Relaxed structures from a DFT study of these cases:
- tris(methylcyclopentadienyl)yttrium adsorbed on a full inhibitor layer of butanethiol (bound by BuSH → C4H9S* + ½ H2; 5.6 per nm²) on bare TiN(100)
- the reaction [C4H9S]* + Y(MeCp)3 → MeCp* + [C4H9S]Y(MeCp)2 (Y(MeCp)3 = tris(methylcyclopentadienyl)yttrium) at a full inhibitor layer of butanethiol (bound by BuSH → C4H9S* + ½ H2; 5.6 per nm²) on bare TiN(100)
- the reaction Y(MeCp)3 → C18H20Y* + H* (by C-H scission, on the surface's metal atoms; Y(MeCp)3 = tris(methylcyclopentadienyl)yttrium) at a full inhibitor layer of butanethiol (bound by BuSH → C4H9S* + ½ H2; 5.6 per nm²) on bare TiN(100)
- the reaction Y(MeCp)3 → Y(MeCp)2* + MeCp* (Y(MeCp)3 = tris(methylcyclopentadienyl)yttrium) at a full inhibitor layer of butanethiol (bound by BuSH → C4H9S* + ½ H2; 5.6 per nm²) on bare TiN(100)
- tris(methylcyclopentadienyl)yttrium adsorbed on a full inhibitor layer of butanethiol (bound by BuSH → C4H9S* + ½ H2; 5.6 per nm²), less one molecule per cell, on bare TiN(100)
- the reaction [C4H9S]* + Y(MeCp)3 → MeCp* + [C4H9S]Y(MeCp)2 (Y(MeCp)3 = tris(methylcyclopentadienyl)yttrium) at a full inhibitor layer of butanethiol (bound by BuSH → C4H9S* + ½ H2; 5.6 per nm²), less one molecule per cell, on bare TiN(100)
- the reaction Y(MeCp)3 → Y(MeCp)2* + MeCp* (Y(MeCp)3 = tris(methylcyclopentadienyl)yttrium) at a full inhibitor layer of butanethiol (bound by BuSH → C4H9S* + ½ H2; 5.6 per nm²), less one molecule per cell, on bare TiN(100)

They can include metastable forms and reference structures, such as a clean host or a free molecule. Learned potentials proposed many of the starting structures, and made any amorphous part.

A slab (C58H111N80S10Ti80Y), relaxed in r2SCAN+rVV10 with the first 80 atoms held:
340
Lattice="13.3585 0 0 0 13.3585 0 0 0 32.5" pbc="T T F"
N 0 0 6
N 6.679 0 6
Ti 4.676 0.668 6
Ti 11.355 0.668 6
N 2.672 1.336 6
N 9.351 1.336 6
Ti 0.668 2.004 6
Ti 7.347 2.004 6
N 5.343 2.672 6
N 12.023 2.672 6
Ti 3.34 3.34 6
Ti 10.019 3.34 6
N 1.336 4.008 6
N 8.015 4.008 6
Ti 6.011 4.676 6
Ti 12.691 4.676 6
N 4.008 5.343 6
N 10.687 5.343 6
Ti 2.004 6.011 6
Ti 8.683 6.011 6
N 0 6.679 6
N 6.679 6.679 6
Ti 4.676 7.347 6
Ti 11.355 7.347 6
N 2.672 8.015 6
N 9.351 8.015 6
Ti 0.668 8.683 6
Ti 7.347 8.683 6
N 5.343 9.351 6
N 12.023 9.351 6
Ti 3.34 10.019 6
Ti 10.019 10.019 6
N 1.336 10.687 6
N 8.015 10.687 6
Ti 6.011 11.355 6
Ti 12.691 11.355 6
N 4.008 12.023 6
N 10.687 12.023 6
Ti 2.004 12.691 6
Ti 8.683 12.691 6
Ti 0 0 8.112
Ti 6.679 0 8.112
N 4.676 0.668 8.112
N 11.355 0.668 8.112
Ti 2.672 1.336 8.112
Ti 9.351 1.336 8.112
N 0.668 2.004 8.112
N 7.347 2.004 8.112
Ti 5.343 2.672 8.112
Ti 12.023 2.672 8.112
N 3.34 3.34 8.112
N 10.019 3.34 8.112
Ti 1.336 4.008 8.112
Ti 8.015 4.008 8.112
N 6.011 4.676 8.112
N 12.691 4.676 8.112
Ti 4.008 5.343 8.112
Ti 10.687 5.343 8.112
N 2.004 6.011 8.112
N 8.683 6.011 8.112
Ti 0 6.679 8.112
Ti 6.679 6.679 8.112
N 4.676 7.347 8.112
N 11.355 7.347 8.112
Ti 2.672 8.015 8.112
Ti 9.351 8.015 8.112
N 0.668 8.683 8.112
N 7.347 8.683 8.112
Ti 5.343 9.351 8.112
Ti 12.023 9.351 8.112
N 3.34 10.019 8.112
N 10.019 10.019 8.112
Ti 1.336 10.687 8.112
Ti 8.015 10.687 8.112
N 6.011 11.355 8.112
N 12.691 11.355 8.112
Ti 4.008 12.023 8.112
Ti 10.687 12.023 8.112
N 2.004 12.691 8.112
N 8.683 12.691 8.112
Ti 4.662 0.661 10.237
Ti 11.367 0.674 10.224
Ti 0.655 1.997 10.237
Ti 7.359 2.01 10.224
Ti 3.352 3.346 10.224
Ti 10.006 3.332 10.237
Ti 5.998 4.668 10.237
Ti 12.702 4.681 10.224
Ti 1.99 6.004 10.237
Ti 8.695 6.017 10.225
Ti 11.341 7.34 10.237
Ti 4.687 7.353 10.225
Ti 0.679 8.689 10.225
Ti 7.333 8.676 10.237
Ti 3.326 10.012 10.237
Ti 10.031 10.024 10.225
Ti 12.677 11.348 10.237
Ti 6.023 11.36 10.225
Ti 2.016 12.696 10.224
Ti 8.67 12.684 10.237
N 6.673 0.009 10.266
N 2.666 1.345 10.265
N 9.356 1.325 10.268
N 5.348 2.662 10.268
N 12.017 2.681 10.265
N 1.34 3.997 10.269
N 8.009 4.016 10.266
N 10.691 5.333 10.269
N 4.002 5.353 10.266
N 6.683 6.669 10.269
N 13.352 6.688 10.266
N 2.676 8.005 10.269
N 9.345 8.024 10.266
N 12.027 9.341 10.269
N 5.337 9.36 10.266
N 1.33 10.696 10.266
N 8.019 10.676 10.268
N 4.012 12.012 10.268
N 10.681 12.031 10.265
N 0.005 13.348 10.269
N 4.608 0.636 12.295
N 11.416 0.699 12.257
N 0.6 1.972 12.295
N 7.408 2.034 12.257
N 9.952 3.308 12.296
N 3.401 3.371 12.254
N 5.944 4.644 12.296
N 12.751 4.706 12.258
N 1.935 5.98 12.294
N 8.742 6.041 12.259
N 11.286 7.315 12.294
N 4.735 7.378 12.259
N 0.727 8.714 12.26
N 7.278 8.651 12.293
N 3.271 9.987 12.294
N 10.079 10.05 12.259
N 12.623 11.323 12.295
N 6.071 11.386 12.258
N 2.064 12.722 12.257
N 8.615 12.659 12.294
Ti 6.671 0.023 12.375
Ti 9.366 1.315 12.369
Ti 2.665 1.358 12.374
Ti 5.359 2.651 12.37
Ti 12.016 2.694 12.374
Ti 1.351 3.986 12.37
Ti 8.007 4.03 12.375
Ti 10.701 5.321 12.369
Ti 4 5.367 12.375
Ti 6.695 6.656 12.371
Ti 13.351 6.702 12.375
Ti 2.686 7.994 12.371
Ti 9.343 8.037 12.374
Ti 12.037 9.33 12.371
Ti 5.336 9.373 12.375
Ti 1.328 10.709 12.375
Ti 8.03 10.666 12.37
Ti 4.022 12.002 12.37
Ti 10.68 12.045 12.373
Ti 0.015 13.338 12.371
S 10.278 0.079 14.509
S 6.268 1.422 14.515
S 2.271 2.757 14.507
S 11.618 4.084 14.516
S 7.608 5.419 14.52
S 3.588 6.763 14.515
S 12.94 8.096 14.515
S 8.931 9.429 14.51
S 4.928 10.77 14.512
S 0.928 12.107 14.513
H 6.744 8.619 15.147
H 8.095 12.618 15.142
H 4.086 0.616 15.167
H 0.094 1.944 15.169
H 9.44 3.262 15.169
H 5.424 4.615 15.171
H 1.402 5.951 15.152
H 10.758 7.279 15.16
H 2.747 9.956 15.164
H 12.106 11.299 15.171
C 5.042 0.755 15.683
C 1.053 2.088 15.68
C 10.398 3.402 15.681
C 6.379 4.759 15.689
C 2.354 6.098 15.676
C 11.711 7.43 15.681
C 7.697 8.763 15.67
C 3.703 10.101 15.68
C 13.062 11.445 15.686
C 9.048 12.762 15.665
H 1.412 1.1 15.977
H 10.758 2.412 15.972
H 6.731 3.771 15.997
H 2.709 5.112 15.982
H 12.069 6.446 15.991
H 8.05 7.775 15.973
H 4.061 9.113 15.979
H 0.06 10.458 15.991
H 9.404 11.773 15.963
H 5.395 13.124 15.979
H 5.821 6.646 16.542
H 1.75 7.967 16.543
H 11.137 9.316 16.525
H 7.1 10.632 16.534
H 12.491 13.325 16.547
H 8.451 1.265 16.551
H 4.463 2.623 16.568
H 0.464 3.953 16.563
H 9.823 5.265 16.582
H 3.118 11.97 16.557
C 8.873 0.308 16.875
C 4.882 1.665 16.892
C 0.9 3.002 16.885
C 10.241 4.303 16.896
C 6.214 5.684 16.886
C 2.18 7.017 16.876
C 11.538 8.358 16.873
C 7.53 9.683 16.869
C 3.542 11.016 16.885
C 12.902 12.368 16.884
H 9.859 0.522 17.306
H 5.872 1.879 17.313
H 1.895 3.23 17.288
H 11.232 4.51 17.319
H 7.201 5.884 17.323
H 3.168 7.247 17.293
H 12.522 8.567 17.31
H 8.519 9.911 17.282
H 4.533 11.236 17.299
H 0.533 12.58 17.306
H 4.314 4.898 17.519
H 9.644 7.562 17.507
H 11.023 11.558 17.542
H 6.999 12.826 17.507
H 3.01 0.84 17.55
H 12.409 2.16 17.59
H 8.353 3.513 17.572
H 0.319 6.174 17.552
H 5.67 8.846 17.551
H 1.676 10.188 17.563
C 10.623 7.783 17.949
C 7.985 13.034 17.938
C 4 1.049 17.972
C 0.05 2.38 17.985
C 9.359 3.681 17.973
C 5.297 5.105 17.958
C 1.309 6.401 17.965
C 6.66 9.074 17.963
C 2.669 10.404 17.974
C 12.011 11.772 17.968
H 9.751 2.692 18.235
H 8.402 12.061 18.219
H 4.414 0.078 18.262
H 0.481 1.414 18.267
H 5.688 4.133 18.281
H 1.738 5.439 18.264
H 11.024 6.821 18.29
H 7.088 8.113 18.268
H 3.088 9.435 18.268
H 12.42 10.804 18.277
H 10.102 9.701 18.821
H 11.443 0.285 18.917
H 4.723 6.99 18.874
H 0.723 8.257 18.936
H 6.079 10.939 18.918
H 7.406 1.51 18.957
H 3.455 2.91 18.957
H 12.812 4.212 18.997
H 8.885 5.535 19.021
H 2.104 12.262 18.951
C 10.452 8.717 19.14
C 7.826 0.527 19.188
C 3.859 1.926 19.209
C 13.29 3.255 19.225
C 9.284 4.538 19.228
C 5.136 6.021 19.164
C 1.163 7.29 19.193
C 6.513 9.972 19.185
C 2.534 11.29 19.205
C 11.86 12.67 19.189
H 0.916 3.474 19.646
H 6.1 6.21 19.647
H 7.484 10.166 19.649
H 8.79 0.687 19.682
H 4.824 2.084 19.696
H 10.276 4.66 19.67
H 2.134 7.485 19.654
H 11.4 8.863 19.666
H 3.509 11.475 19.664
H 12.826 12.852 19.667
H 7.16 0.042 19.906
H 3.192 1.471 19.945
H 4.472 5.581 19.913
H 0.524 6.823 19.947
H 9.734 8.327 19.863
H 5.868 9.514 19.938
H 11.201 12.221 19.935
H 12.704 2.758 20
H 8.624 4.067 19.968
H 1.893 10.828 19.958
H 6.345 3.991 20.51
H 10.484 2.14 20.697
H 10.623 6.463 21.105
H 7.983 6.984 21.288
H 7.152 1.642 21.519
C 6.447 3.751 21.558
C 10.518 2.324 21.763
H 11.98 3.998 21.939
C 10.033 6.46 22.01
C 6.863 2.509 22.09
C 8.646 6.735 22.106
C 11.312 3.297 22.416
H 5.785 5.625 22.549
H 9.128 0.788 22.578
C 6.135 4.607 22.635
Y 8.838 4.169 22.742
C 9.815 1.603 22.753
C 10.521 6.236 23.31
C 6.828 2.613 23.496
C 8.293 6.672 23.47
H 11.542 6.001 23.571
C 11.064 3.192 23.801
C 6.382 3.916 23.843
H 7.313 6.86 23.882
C 10.136 2.14 24.016
H 7.07 1.831 24.2
C 9.446 6.337 24.222
H 11.53 3.78 24.579
H 8.946 0.83 25.23
C 6.099 4.395 25.233
C 9.685 1.623 25.347
H 6.289 5.463 25.349
H 5.051 4.223 25.497
C 9.52 6.159 25.709
H 10.526 1.205 25.906
H 9.242 2.401 25.976
H 6.706 3.864 25.969
H 9.201 5.164 26.04
H 10.541 6.301 26.065
H 8.882 6.88 26.223

A slab (C54H102N80S9Ti80Y), relaxed in r2SCAN+rVV10 with the first 80 atoms held:
326
Lattice="13.3585 0 0 0 13.3585 0 0 0 32.5" pbc="T T F"
N 0 0 6
N 6.679 0 6
Ti 4.676 0.668 6
Ti 11.355 0.668 6
N 2.672 1.336 6
N 9.351 1.336 6
Ti 0.668 2.004 6
Ti 7.347 2.004 6
N 5.343 2.672 6
N 12.023 2.672 6
Ti 3.34 3.34 6
Ti 10.019 3.34 6
N 1.336 4.008 6
N 8.015 4.008 6
Ti 6.011 4.676 6
Ti 12.691 4.676 6
N 4.008 5.343 6
N 10.687 5.343 6
Ti 2.004 6.011 6
Ti 8.683 6.011 6
N 0 6.679 6
N 6.679 6.679 6
Ti 4.676 7.347 6
Ti 11.355 7.347 6
N 2.672 8.015 6
N 9.351 8.015 6
Ti 0.668 8.683 6
Ti 7.347 8.683 6
N 5.343 9.351 6
N 12.023 9.351 6
Ti 3.34 10.019 6
Ti 10.019 10.019 6
N 1.336 10.687 6
N 8.015 10.687 6
Ti 6.011 11.355 6
Ti 12.691 11.355 6
N 4.008 12.023 6
N 10.687 12.023 6
Ti 2.004 12.691 6
Ti 8.683 12.691 6
Ti 0 0 8.112
Ti 6.679 0 8.112
N 4.676 0.668 8.112
N 11.355 0.668 8.112
Ti 2.672 1.336 8.112
Ti 9.351 1.336 8.112
N 0.668 2.004 8.112
N 7.347 2.004 8.112
Ti 5.343 2.672 8.112
Ti 12.023 2.672 8.112
N 3.34 3.34 8.112
N 10.019 3.34 8.112
Ti 1.336 4.008 8.112
Ti 8.015 4.008 8.112
N 6.011 4.676 8.112
N 12.691 4.676 8.112
Ti 4.008 5.343 8.112
Ti 10.687 5.343 8.112
N 2.004 6.011 8.112
N 8.683 6.011 8.112
Ti 0 6.679 8.112
Ti 6.679 6.679 8.112
N 4.676 7.347 8.112
N 11.355 7.347 8.112
Ti 2.672 8.015 8.112
Ti 9.351 8.015 8.112
N 0.668 8.683 8.112
N 7.347 8.683 8.112
Ti 5.343 9.351 8.112
Ti 12.023 9.351 8.112
N 3.34 10.019 8.112
N 10.019 10.019 8.112
Ti 1.336 10.687 8.112
Ti 8.015 10.687 8.112
N 6.011 11.355 8.112
N 12.691 11.355 8.112
Ti 4.008 12.023 8.112
Ti 10.687 12.023 8.112
N 2.004 12.691 8.112
N 8.683 12.691 8.112
Ti 4.694 0.654 10.213
Ti 11.374 0.672 10.217
N 2.678 1.337 10.234
Ti 0.652 1.997 10.21
Ti 7.364 2.023 10.24
Ti 10.023 3.321 10.246
Ti 5.995 4.661 10.244
Ti 12.7 4.687 10.221
N 10.681 5.347 10.24
Ti 1.981 6.004 10.241
Ti 8.664 6.026 10.21
Ti 4.682 7.335 10.24
Ti 11.338 7.373 10.222
Ti 0.678 8.688 10.222
Ti 7.329 8.678 10.237
Ti 3.331 10 10.232
Ti 10.024 10.033 10.221
Ti 12.675 11.344 10.231
Ti 6.027 11.357 10.223
Ti 2.019 12.666 10.203
Ti 8.674 12.699 10.245
N 6.685 0.012 10.268
N 9.361 1.331 10.277
N 5.342 2.665 10.272
N 12.025 2.681 10.258
Ti 3.339 3.361 10.256
N 1.329 4.001 10.274
N 8.016 4.016 10.276
N 3.993 5.346 10.281
N 6.672 6.668 10.274
N 13.344 6.692 10.265
N 2.674 7.998 10.273
N 9.337 8.032 10.262
N 5.336 9.353 10.269
N 12.025 9.35 10.264
N 1.331 10.686 10.263
N 8.02 10.683 10.269
N 4.019 12.004 10.257
N 10.682 12.037 10.268
N 0.012 13.341 10.261
N 4.623 0.62 12.249
N 11.445 0.694 12.247
Ti 2.692 1.335 12.213
N 0.712 1.937 12.246
Ti 10.679 5.349 12.222
N 8.726 6.056 12.239
N 2.079 12.698 12.222
N 7.421 2.039 12.295
N 5.939 4.64 12.309
N 12.651 4.745 12.284
N 1.907 5.981 12.298
N 11.279 7.342 12.284
N 4.725 7.372 12.276
N 0.718 8.71 12.26
N 7.277 8.652 12.298
N 3.273 9.979 12.292
N 10.077 10.058 12.253
N 12.629 11.329 12.297
N 6.072 11.385 12.257
N 8.618 12.666 12.299
Ti 6.669 0.039 12.367
Ti 9.389 1.336 12.387
Ti 5.348 2.664 12.384
Ti 12.058 2.665 12.371
N 3.325 3.327 12.444
N 10.035 3.347 12.42
Ti 1.274 4 12.364
Ti 8.026 4.023 12.389
Ti 3.974 5.332 12.401
Ti 6.692 6.647 12.378
Ti 13.325 6.724 12.369
Ti 2.685 7.981 12.371
Ti 9.33 8.059 12.368
Ti 12.033 9.338 12.376
Ti 5.337 9.367 12.379
Ti 1.332 10.706 12.368
Ti 8.026 10.682 12.374
Ti 4.031 11.98 12.356
Ti 10.683 12.054 12.377
Ti 0.035 13.319 12.365
S 10.28 0.123 14.497
S 6.068 1.468 14.529
S 13.279 3.009 14.53
S 7.674 5.412 14.536
S 3.595 6.683 14.537
S 12.942 8.168 14.55
S 8.934 9.492 14.511
S 4.919 10.78 14.516
S 0.973 12.166 14.483
H 3.952 0.343 14.726
H 12.004 5.008 14.905
H 2.745 9.92 15.137
H 8.068 12.733 15.138
H 10.355 3.217 15.175
H 1.411 5.853 15.161
H 6.756 8.694 15.189
H 12.143 11.463 15.225
H 3.521 2.775 15.301
H 5.529 4.576 15.25
H 10.761 7.403 15.284
C 4.591 0.906 15.419
C 12.257 4.137 15.523
C 6.491 4.739 15.749
C 2.367 5.975 15.685
C 7.711 8.859 15.7
C 3.691 10.085 15.666
C 13.109 11.628 15.715
C 9.01 12.92 15.666
C 11.719 7.602 15.779
H 1.903 1.041 15.962
C 10.999 3.442 16.031
H 2.723 4.979 15.965
H 8.072 7.883 16.034
H 4.064 9.103 15.967
C 3.799 2.034 16.063
H 6.866 3.76 16.062
H 0.09 10.664 16.101
H 9.347 11.963 16.074
H 4.919 0.185 16.174
H 12.089 6.659 16.185
H 8.454 1.528 16.315
H 12.649 0.254 16.394
H 12.877 4.494 16.351
H 11.281 2.472 16.454
H 11.119 9.53 16.528
H 7.119 10.758 16.513
H 5.951 6.637 16.585
H 1.769 7.814 16.603
H 2.995 11.91 16.555
C 2.541 1.488 16.73
H 10.028 5.255 16.697
C 8.828 0.6 16.762
H 4.43 2.559 16.79
H 1.464 3.355 16.836
C 12.994 12.664 16.823
C 6.334 5.674 16.936
C 2.209 6.861 16.914
C 11.545 8.599 16.916
C 7.543 9.815 16.873
C 3.482 10.984 16.877
C 10.216 4.242 17.072
H 9.804 0.833 17.201
H 9.229 3.78 17.185
H 0.632 12.854 17.237
H 3.202 7.09 17.316
H 12.533 8.846 17.325
H 8.529 10.049 17.291
H 4.457 11.265 17.294
H 2.823 0.67 17.403
H 7.321 5.865 17.376
H 6.911 13.249 17.44
C 1.75 2.533 17.494
H 1.679 10.012 17.534
H 11.061 12.048 17.545
H 4.408 4.957 17.581
H 0.365 6.001 17.616
H 9.673 7.812 17.631
H 5.672 9.005 17.554
C 7.887 0.147 17.87
H 0.829 2.11 17.905
C 12.064 12.229 17.948
C 5.402 5.124 18.012
C 1.362 6.229 18.014
C 10.667 8.043 18.032
C 6.66 9.235 17.971
C 2.648 10.304 17.957
H 2.328 2.949 18.323
H 5.763 4.141 18.34
H 1.802 5.269 18.304
H 7.078 8.277 18.299
H 3.137 9.37 18.256
H 8.274 12.583 18.318
C 10.9 4.29 18.431
H 11.877 4.779 18.381
H 11.086 7.091 18.375
H 12.407 11.27 18.353
H 7.251 2.112 18.527
H 11.667 0.874 18.679
H 11.061 3.28 18.818
C 7.725 1.216 18.942
H 4.96 7.054 18.896
H 10.138 9.962 18.906
H 6.095 11.128 18.877
H 1.92 12.108 18.92
H 0.752 8.066 18.999
H 4.367 2.054 19.108
C 11.998 13.263 19.063
H 4.746 0.337 19.225
H 10.301 4.836 19.164
C 5.297 6.062 19.208
C 1.226 7.113 19.247
C 10.542 8.994 19.215
C 6.513 10.162 19.171
C 2.429 11.177 19.184
H 8.699 1.515 19.34
H 12.985 0.052 19.512
H 7.482 10.355 19.637
H 3.159 0.916 19.699
C 4.226 1.163 19.721
H 6.27 6.187 19.692
H 2.206 7.33 19.681
H 11.519 9.178 19.671
H 3.381 11.443 19.652
H 7.115 0.876 19.78
H 0.173 3.796 19.824
H 5.857 9.73 19.93
H 1.819 10.666 19.932
H 11.311 12.964 19.858
H 4.592 5.697 19.954
H 0.629 6.626 20.022
H 9.885 8.589 19.987
H 3.127 4.028 20.233
H 0.597 2.22 20.457
C 0.33 3.241 20.752
H 5.538 3.448 21.008
C 4.742 1.385 21.107
C 2.7 4.222 21.208
H 12.733 3.189 21.276
H 1.669 13.01 21.367
C 5.38 2.547 21.583
C 1.374 3.894 21.604
H 0.071 12.743 22.049
H 4.338 12.796 22.11
C 4.734 0.441 22.169
C 3.344 4.858 22.291
H 4.357 5.233 22.304
C 1.137 12.712 22.279
H 1.412 11.673 22.469
C 5.736 2.346 22.935
C 1.214 4.341 22.93
Y 3.056 2.322 22.998
C 5.355 1.03 23.291
H 13.213 1.758 23.386
C 2.43 4.909 23.368
C 1.461 0.221 23.457
H 0.316 4.232 23.519
H 6.253 3.052 23.57
C 0.745 1.377 23.865
H 5.51 0.563 24.252
H 2.614 5.352 24.337
H 3.255 12.61 24.33
C 2.525 0.046 24.367
C 1.379 1.917 25.004
C 2.493 1.099 25.307
H 1.063 2.789 25.558
H 3.17 1.229 26.14
